Calculated properties

Q: What does MN12-SX give for antifluorite Mg2Ge in Fm-3m (-1% uniaxial strain along [001])?
A: The calculated direct band gap is 1.176 eV and the optical transition energy (median) is 2.735 eV.
Experimentally, unstrained Mg2Ge (Fm-3m) has a smallest direct gap of 1.64 eV.

Q: What does DFT-PBEsol give for ZrMnPd6 in P4/mmm?
A: The volumetric mass density is 10.85 g/cm^3, the mean NN distance is 2.747 Å, the a is 5.534 Å, the lattice constant c is 3.921 Å and the mean bond length between the Zr site and its 12 nearest neighbours is 2.781 Å.

Q: What does DFT-HSE06 give for As1 N1 O1 in I2_12_12_1, #24?
A: The calculated Eg is 3.98 eV.

Task: estimate the OFR2 result for C1 Ni3 in P6_322, #182 (under biaxial strain of +2.25% in the (10-10) plane).
Answer: calculated Eg 0.00 eV

Task: estimate the HSE06+D3(BJ) result for C26H16Se2 in P2/c, #13.
Answer: effective mass of electrons 2.03 m_0

Q: What does DFT-HSE06 give for Pd4 Tl3 in R-3, #148?
A: The N(E) within ~0.4 eV of EF is 0.287 states/eV per atom.

Task: estimate the HISS result for Y6Au4AlGa in Pmmm (remark: doubtful: it includes the strain energy of another functional's geometry).
Answer: ΔE relative to the I4/mmm configuration -3.085 meV/atom

Q: What does AM05 give for Ba2 Ni1 P2 in I4/mmm, #139?
A: The net magnetization is 0.21 μB per atom.